Calculated properties

r²SCAN run on tetragonal Y2CuGa [No. 123] finished: DOS within ~0.2 eV of EF = 0.596 states/eV per atom, average vF = 4.211 10⁵ m/s, intraband plasma frequency ωp (isotropic average) = 3.937 eV, Drude plasma frequency for light polarized in the basal plane = 4.001 eV, c-axis unscreened plasma energy = 3.806 eV, directionally averaged resistivity–mean free path product = 15.61 10⁻¹⁶ Ω m²
HSE run on hexagonal HfNbAsP [No. 187] finished: DOS within ~0.2 eV of EF = 0.365 states/eV per atom
AM05 run on tetragonal TaCoGe [No. 129] finished: DOS within ~0.2 eV of EF = 0.444 states/eV per atom
mBEEF run on trigonal Mg2Hf4CN [No. 164] finished: DOS within ~0.2 eV of EF = 0.500 states/eV per atom
r²SCAN run on rhombohedral La2PtAl3 [No. 166] finished: DOS within ~0.2 eV of EF = 0.495 states/eV per atom
HISS run on rhombohedral GaAlNAs [No. 160] finished: DOS within ~0.2 eV of EF = 0.059 states/eV per atom
r2SCAN+SOC run on Ti2MoSi2 [C2/m] finished: DOS within ~0.2 eV of EF = 0.856 states/eV per atom
GGA-PBEsol run on Al4NP2Bi [Pmm2], on the lattice of Ga4NP2Bi finished: DOS within ~0.2 eV of EF = 0.296 states/eV per atom
BLYP run on rhombohedral CuAlSn2O6 [No. 146], at 16 gigapascals finished: DOS within ~0.2 eV of EF = 0.729 states/eV per atom
HSE03+SOC run on monoclinic Ta2WCN2 [No. 6], same cell size and shape as Ta2NbCN2 finished: DOS within ~0.2 eV of EF = 0.116 states/eV per atom
GGA-PBEsol run on TaW2Nb [F-43m], on the lattice of TaW2Mo finished: DOS within ~0.2 eV of EF = 0.634 states/eV per atom
rSCAN run on cubic MgZrRhZn [No. 216] finished: DOS within ~0.2 eV of EF = 0.654 states/eV per atom, average vF = 4.397 10⁵ m/s
GGA-PBEsol run on rhombohedral B2NP [No. 160], under biaxial strain of -0.75% in the (0001) plane finished: DOS within ~0.2 eV of EF = 0.036 states/eV per atom, strain energy per atom = 1.604 meV per atom, average in-plane normal stress (+ tensile, − compressive) = -3.871 GPa
WC run on Eu4SSe2Te [Cmmm] finished: DOS within ~0.2 eV of EF = 1.775 states/eV per atom, degree of spin polarisation around EF = 93.93 %, max. atomic spin moment ms = 6.753 μ_B
GGA-PBEsol run on tetragonal LaCoP [No. 109], under biaxial strain of +0.8% in the (001) plane finished: DOS within ~0.2 eV of EF = 1.023 states/eV per atom, strain energy per atom = 1.404 meV per atom, average in-plane normal stress (+ tensile, − compressive) = 1.470 GPa
OFR2 run on trigonal AgIn2SnBi [No. 156] finished: DOS within ~0.2 eV of EF = 0.462 states/eV per atom
GGA-PBEsol run on tetragonal V4Au [No. 87] finished: DOS within ~0.2 eV of EF = 1.099 states/eV per atom, Hill shear modulus = 70.04 GPa, Young's modulus (Voigt–Reuss–Hill average) = 188.2 GPa, second-order elastic constant C11 = 290.2 GPa, second-order elastic constant C12 = 157.7 GPa, second-order elastic constant C13 = 159.1 GPa
HSE run on ZrTi2TaGe2 [P4mm] finished: DOS within ~0.2 eV of EF = 0.519 states/eV per atom
vdW-DF-cx run on rhombohedral VN2S6 [No. 146], under biaxial strain of +0.75% in the (0001) plane finished: DOS within ~0.2 eV of EF = 0.401 states/eV per atom
GAM run on tetragonal ZrTa3C4 [No. 139] finished: DOS within ~0.2 eV of EF = 0.291 states/eV per atom
HSE run on rhombohedral HfZr2C2 [No. 166] finished: DOS within ~0.2 eV of EF = 0.321 states/eV per atom
r2SCAN-L run on CaScCu2Si2 [P-3m1], on the lattice of CaScCu2Ge2 finished: DOS within ~0.2 eV of EF = 0.404 states/eV per atom
N12 run on hexagonal ordered Zr2BTe0.5Se0.5 [No. 187], same cell size and shape as Zr4C2TeSe finished: DOS within ~0.2 eV of EF = 0.507 states/eV per atom
vdW-DF-cx run on tetragonal PdRhIn2 [No. 123] finished: DOS within ~0.2 eV of EF = 0.491 states/eV per atom, average vF = 5.415 10⁵ m/s
r2SCAN+SOC run on tetragonal ordered In0.5Ga0.5Bi [No. 122] finished: DOS within ~0.2 eV of EF = 0.100 states/eV per atom
vdW-DF-cx run on Sc2RuPt [P4/mmm] finished: DOS within ~0.2 eV of EF = 0.258 states/eV per atom
r2SCAN+SOC run on trigonal Ta2WSiC4 [No. 156] finished: DOS within ~0.2 eV of EF = 0.460 states/eV per atom
r²SCAN run on hexagonal Ta4ZnAlN2 [No. 187] finished: DOS within ~0.2 eV of EF = 0.383 states/eV per atom
r²SCAN run on VFe2 [Immm] (remark: doubtful) finished: DOS within ~0.2 eV of EF = 0.424 states/eV per atom, average vF = 4.361 10⁵ m/s, degree of spin polarisation around EF = 3.67 %, max. atomic spin moment ms = 2.635 μ_B
LDA (VWN) run on hexagonal LaPtP [No. 194], same cell size and shape as LaPtAs finished: DOS within ~0.2 eV of EF = 0.308 states/eV per atom
r²SCAN run on tetragonal Ta2W2Nb [No. 107] finished: DOS within ~0.2 eV of EF = 0.855 states/eV per atom, intraband plasma frequency ωp (isotropic average) = 7.186 eV, Drude plasma frequency for light polarized in the basal plane = 7.625 eV, c-axis unscreened plasma energy = 6.216 eV, directionally averaged resistivity–mean free path product = 6.403 10⁻¹⁶ Ω m², ρλ perpendicular to the c-axis = 5.621 10⁻¹⁶ Ω m²
vdW-DF3-opt1 run on Ti3InSi2 [P4/mmm] finished: DOS within ~0.2 eV of EF = 0.658 states/eV per atom